[DFT-r2SCAN] MnFe4SiB2 (space group I4/mcm): field gradient Vzz (Mn) = 2.07 ×10²¹ V/m², field gradient's asymmetry (Mn) = 0.00, quadrupole coupling size (Mn) = 16.5 MHz, highest NQR line (Mn) = 4.96 MHz, field gradient Vzz (Fe) = 2.72 ×10²¹ V/m², field gradient's asymmetry (Fe) = 0.03